Crystal; Symmetry; Case; Method; Largest lasting moment of a d shell in the paramagnet [μB]; Largest instantaneous moment of a d shell [μB]
Ba3Sc2Cr2As2O5; I4/mmm; -3% biaxial strain in the (100) plane, other dimensions held; PBEsol+DMFT; 3.651; 3.887